DFT results

zinc-blende BP, uniaxial [110] strain of -1% by PBE => softest optical mode frequency at q = 0 (negative if unstable) 800.5 1/cm
MoAg (Cmmm, No. 65) by MACE-MPA-0 (machine-learned potential) => softest optical mode frequency at q = 0 (negative if unstable) 81.35 1/cm
Ta<sub>2</sub>MoSi<sub>6</sub> (C222, No. 21) by MACE-MPA-0 (machine-learned potential) => softest optical mode frequency at q = 0 (negative if unstable) 133.1 1/cm
MgSiN2 (R3m) by LDA => softest optical mode frequency at q = 0 (negative if unstable) 194.7 1/cm
wurtzite AlP (P6<sub>3</sub>mc, No. 186), at p = 4 GPa by PBEsol => softest optical mode frequency at q = 0 (negative if unstable) 89.35 1/cm, mean electronic dielectric constant ε<sub>∞</sub> 8.395, orientationally averaged refractive index in the long-wavelength limit 2.897, birefringence n<sub>∥</sub> − n<sub>⊥</sub> relative to the optic axis 0.067 [measured: AlP (F-43m) at ambient pressure: electronic permittivity 7.56; AlP (zincblende, F-43m) at ambient pressure: refractive index 3 (at 500 nm)]
wurtzite AlN, ε<sub>biax</sub> = -1.5% in the (0001) plane by PBEsol => softest optical mode frequency at q = 0 (negative if unstable) 226.8 1/cm
CsCl-type RuAl, ε<sub>biax</sub> = -2.4% in the (001) plane by PBE => softest optical mode frequency at q = 0 (negative if unstable) 321.9 1/cm
Ca3AsSb (Pm-3m), -1.2% uniaxial strain along [110] by PBEsol => softest optical mode frequency at q = 0 (negative if unstable) -62.83 1/cm